{"compound": "CsKAgInCl6", "space_group": "F-43m", "method": "PBE", "remark": "doubtful: it includes the strain energy of another functional's geometry", "excess enthalpy over a mechanical mixture of Fm-3m Cs2AgInCl6 and Fm-3m K2AgInCl6 [meV/atom]": 1.280}